crystal  case  method  remark  result
low-density amorphous structure of InGaZnO4 at 4.75 grams per cubic centimetre  O atom (neighbours Ga at 1.84 Å (which has 4 O), Ga at 1.90 Å (4 O), In at 2.11 Å (4 O); 2.3 Å from the defect) at an O vacancy (charge +2; the missing O was bonded to 1 In and 2 Ga; nearest metals In at 2.5 Å, Ga at 2.6 Å, Ga at 2.8 Å, Zn at 3.3 Å and Zn at 3.3 Å), broadening = 1 eV, energy calibrated to expt. ZnO peak  r2SCAN with half a core hole  such values missed their lab check; a learned potential made the glass  O K-edge XANES onset energy at σ = 0.25 Mb 531.74 eV; O K-edge XAS centroid (528–548 eV) 539.03 eV; X-ray absorption peak energy Ep (O K edge, 1st of 2 peaks) 535.4 eV; hν at the 2nd of 2 O K-edge absorption maxima 538.9 eV
amorphous In-Ga-Zn oxide (In:Ga:Zn = 1:3:2)  O atom (neighbours Ga at 1.90 Å (which has 4 O), Ga at 2.04 Å (5 O), Zn at 2.05 Å (4 O); 2.38 Å from the defect) at an O vacancy (charge +2; the missing O was bonded to 2 In, 1 Ga and 1 Zn; nearest metals In at 2.1 Å, Ga at 2.2 Å, Zn at 2.5 Å, Zn at 3.6 Å and In at 3.6 Å), 1 eV broadening, energy scale calibrated to ZnO's measured peak  r2SCAN with a full core hole  such values missed their lab check; a learned potential made the glass  O K-edge XANES onset energy at σ = 0.25 Mb 531.83 eV; O K-edge XAS centroid (528–548 eV) 538.17 eV; X-ray absorption peak energy Ep (O K edge, 1st of 2 peaks) 533.8 eV; hν at the 2nd of 2 O K-edge absorption maxima 536.2 eV
amorphous oxide with a metal composition of In:Ga:Zn = 2:1:1  O atom (neighbours Zn at 1.92 Å (which has 4 O), In at 2.12 Å (5 O), In at 2.14 Å (6 O), In at 2.56 Å (6 O)), sample 2, generated by quenching, no defect introduced, smeared by 1 eV, energy axis anchored to the peak position measured for ZnO  r2SCAN with a full core hole  such values missed their lab check; a learned potential made the glass  O K-edge XANES onset energy at σ = 0.25 Mb 531.43 eV; O K-edge XAS centroid (528–548 eV) 538.29 eV; X-ray absorption peak energy Ep (O K edge, 1st of 3 peaks) 533.3 eV; hν at the 2nd of 3 O K-edge absorption maxima 535.8 eV; photon energy at the 3rd of 3 O K-edge absorption maxima 537.9 eV
amorphous Ga2O3  O atom (neighbours Ga at 1.83 Å (which has 4 O), Ga at 1.93 Å (4 O), Ga at 2.02 Å (5 O); 2.38 Å from the defect) at an O vacancy (charge 0; the missing O was bonded to 4 Ga; nearest metals Ga at 1.4 Å, Ga at 2.0 Å, Ga at 2.1 Å, Ga at 2.2 Å and Ga at 3.4 Å), broadening = 1 eV, energy calibrated to expt. ZnO peak  r2SCAN with a full core hole  such values missed their lab check; a learned potential made the glass  O K-edge XANES onset energy at σ = 0.25 Mb 532.39 eV; O K-edge XAS centroid (528–548 eV) 538.77 eV; X-ray absorption peak energy Ep (O K edge, 1st of 2 peaks) 534.0 eV; hν at the 2nd of 2 O K-edge absorption maxima 538.3 eV
amorphous oxide with a metal composition of In:Ga:Zn = 1:3:6  O atom (neighbours Zn at 1.86 Å (which has 3 O), Ga at 1.89 Å (4 O), Zn at 1.95 Å (3 O), Zn at 2.17 Å (3 O); 2.7 Å from the defect) at an O vacancy (charge 0; the missing O was bonded to 1 Ga and 2 Zn; nearest metals Zn at 1.6 Å, Ga at 1.6 Å, Zn at 2.2 Å, Zn at 2.6 Å and Ga at 3.3 Å), broadening = 1 eV, energy calibrated to expt. ZnO peak  r2SCAN with a full core hole  such values missed their lab check; a learned potential made the glass  O K-edge XANES onset energy at σ = 0.25 Mb 532.48 eV; O K-edge XAS centroid (528–548 eV) 539.10 eV; X-ray absorption peak energy Ep (O K edge, 1st of 2 peaks) 535.0 eV; hν at the 2nd of 2 O K-edge absorption maxima 537.4 eV
amorphous oxide with a metal composition of In:Ga:Zn = 3:1:1  O atom (of a hydroxyl; neighbours Ga at 1.94 Å (which has 4 O), Zn at 2.06 Å (4 O); H at 0.972 Å; 0.97 Å from the defect) at interstitial H (charge +1; as a hydroxyl; nearest metals Ga at 2.4 Å, Zn at 2.7 Å, Zn at 2.8 Å, Zn at 2.9 Å and Ga at 3.0 Å), broadening = 1 eV, energy calibrated to expt. ZnO peak  r2SCAN with half a core hole  such values missed their lab check; a learned potential made the glass  O K-edge XANES onset energy at σ = 0.25 Mb 534.10 eV; O K-edge XAS centroid (528–548 eV) 539.99 eV; X-ray absorption peak energy Ep (O K edge, 1st of 2 peaks) 537.9 eV; hν at the 2nd of 2 O K-edge absorption maxima 542.1 eV
amorphous indium zinc oxide with an atomic In:Zn ratio of 1:3  O atom (neighbours Zn at 1.98 Å (which has 4 O), In at 2.12 Å (5 O), In at 2.13 Å (5 O), In at 2.31 Å (6 O)), sample 2, generated by quenching, no defect introduced, smeared by 1 eV, energy axis anchored to the peak position measured for ZnO  r2SCAN with a full core hole  such values missed their lab check; a learned potential made the glass  O K-edge XANES onset energy at σ = 0.25 Mb 531.61 eV; O K-edge XAS centroid (528–548 eV) 538.65 eV; X-ray absorption peak energy Ep (O K edge, 1st of 4 peaks) 533.2 eV; hν at the 2nd of 4 O K-edge absorption maxima 539.2 eV; photon energy at the 3rd of 4 O K-edge absorption maxima 542.1 eV; O K-edge XAS peak position (4th of 4 peaks) 546.1 eV
amorphous oxide with a metal composition of In:Ga:Zn = 4:1:1  O atom (neighbours In at 2.05 Å (which has 5 O), In at 2.08 Å (6 O), In at 2.11 Å (6 O)), sample 3, generated by quenching, no defect introduced, smeared by 1 eV, energy axis anchored to the peak position measured for ZnO  r2SCAN with a full core hole  such values missed their lab check; a learned potential made the glass  O K-edge XANES onset energy at σ = 0.25 Mb 531.45 eV; O K-edge XAS centroid (528–548 eV) 538.19 eV; X-ray absorption peak energy Ep (O K edge, 1st of 2 peaks) 533.2 eV; hν at the 2nd of 2 O K-edge absorption maxima 537.0 eV
amorphous In2O3  O atom (neighbours In at 2.18 Å (which has 7 O), In at 2.18 Å (6 O), In at 2.26 Å (5 O), In at 2.28 Å (6 O)), defect-free, quenched sample 2, 1 eV broadening, energy scale calibrated to ZnO's measured peak  r2SCAN with half a core hole  such values missed their lab check; a learned potential made the glass  O K-edge XANES onset energy at σ = 0.25 Mb 531.32 eV; O K-edge XAS centroid (528–548 eV) 538.30 eV; X-ray absorption peak energy Ep (O K edge, 1st of 3 peaks) 533.1 eV; hν at the 2nd of 3 O K-edge absorption maxima 537.1 eV; photon energy at the 3rd of 3 O K-edge absorption maxima 540.2 eV
amorphous indium zinc oxide with an atomic In:Zn ratio of 1:1  O atom (of a hydroxyl; neighbours In at 2.19 Å (which has 5 O), In at 2.48 Å (6 O), In at 2.56 Å (6 O); H at 0.969 Å; 0.97 Å from the defect) at interstitial H (charge +1; as a hydroxyl; nearest metals Zn at 2.3 Å, Zn at 2.5 Å, In at 2.6 Å, Zn at 2.9 Å and In at 2.9 Å), broadening = 1 eV, energy calibrated to expt. ZnO peak  LAK with a full core hole on r2SCAN geometries  such values missed their lab check; a learned potential made the glass  O K-edge XANES onset energy at σ = 0.25 Mb 532.73 eV; O K-edge XAS centroid (528–548 eV) 538.74 eV; X-ray absorption peak energy Ep (O K edge, 1st of 3 peaks) 535.0 eV; hν at the 2nd of 3 O K-edge absorption maxima 538.7 eV; photon energy at the 3rd of 3 O K-edge absorption maxima 543.8 eV
amorphous oxide with a metal composition of In:Ga:Zn = 2:2:1  O atom (neighbours Ga at 1.84 Å (which has 4 O), In at 2.17 Å (6 O), In at 2.22 Å (6 O)), sample 3, generated by quenching, no defect introduced, smeared by 1 eV, energy axis anchored to the peak position measured for ZnO  r2SCAN with half a core hole  such values missed their lab check; a learned potential made the glass  O K-edge XANES onset energy at σ = 0.25 Mb 531.87 eV; O K-edge XAS centroid (528–548 eV) 538.31 eV; X-ray absorption peak energy Ep (O K edge, 1st of 3 peaks) 534.1 eV; hν at the 2nd of 3 O K-edge absorption maxima 536.5 eV; photon energy at the 3rd of 3 O K-edge absorption maxima 538.1 eV
amorphous In-Ga-Zn oxide (In:Ga:Zn = 10:1:1)  O atom (neighbours In at 2.16 Å (which has 6 O), In at 2.19 Å (5 O), In at 2.21 Å (5 O), In at 2.41 Å (6 O); 1.77 Å from the defect) at an O vacancy (charge +2; the missing O was bonded to 3 In; nearest metals In at 1.7 Å, In at 2.3 Å, In at 2.4 Å, In at 3.1 Å and In at 3.3 Å), 1 eV broadening, energy scale calibrated to ZnO's measured peak  r2SCAN with a full core hole  such values missed their lab check; a learned potential made the glass; includes a lasting rearrangement of the glass  O K-edge XANES onset energy at σ = 0.25 Mb 531.32 eV; O K-edge XAS centroid (528–548 eV) 537.97 eV; X-ray absorption peak energy Ep (O K edge, 1st of 2 peaks) 533.0 eV; hν at the 2nd of 2 O K-edge absorption maxima 536.2 eV
amorphous oxide with a metal composition of In:Ga:Zn = 1:1:4  O atom (neighbours Ga at 1.81 Å (which has 4 O), Zn at 1.86 Å (4 O), Zn at 2.03 Å (5 O)), sample 1, generated by quenching, no defect introduced, smeared by 1 eV, energy axis anchored to the peak position measured for ZnO  LAK with a full core hole on r2SCAN geometries  such values missed their lab check; a learned potential made the glass  O K-edge XANES onset energy at σ = 0.25 Mb 532.14 eV; O K-edge XAS centroid (528–548 eV) 538.59 eV; X-ray absorption peak energy Ep (O K edge, 1st of 3 peaks) 535.3 eV; hν at the 2nd of 3 O K-edge absorption maxima 538.8 eV; photon energy at the 3rd of 3 O K-edge absorption maxima 545.2 eV
amorphous In-Ga oxide (In:Ga = 1:1)  O atom (neighbours In at 2.08 Å (which has 5 O), In at 2.14 Å (6 O), In at 2.18 Å (6 O)), defect-free, quenched sample 1, 1 eV broadening, energy scale calibrated to ZnO's measured peak  r2SCAN with a full core hole  such values missed their lab check; a learned potential made the glass  O K-edge XANES onset energy at σ = 0.25 Mb 530.98 eV; O K-edge XAS centroid (528–548 eV) 538.25 eV; X-ray absorption peak energy Ep (O K edge, 1st of 3 peaks) 532.4 eV; hν at the 2nd of 3 O K-edge absorption maxima 536.0 eV; photon energy at the 3rd of 3 O K-edge absorption maxima 538.7 eV
amorphous In-Ga-Zn oxide (In:Ga:Zn = 1:2:1)  O atom (neighbours Ga at 1.93 Å (which has 4 O), Ga at 2.09 Å (6 O), In at 2.14 Å (6 O), In at 2.33 Å (6 O)), defect-free, quenched sample 3, 1 eV broadening, energy scale calibrated to ZnO's measured peak  r2SCAN with half a core hole  such values missed their lab check; a learned potential made the glass  O K-edge XANES onset energy at σ = 0.25 Mb 532.06 eV; O K-edge XAS centroid (528–548 eV) 538.77 eV; X-ray absorption peak energy Ep (O K edge, 1st of 2 peaks) 534.6 eV; hν at the 2nd of 2 O K-edge absorption maxima 539.7 eV